First-principles data

Crystal  Symmetry  System  Method  ΔE vs. the undeformed cell [meV atom⁻¹]  Mean biaxial stress (tension positive) [GPa]
Ti5VNiPd  Pmm2  (100)-plane biaxial strain: +4.5%  PET-OMat-S (machine-learned potential)  38.55  8.577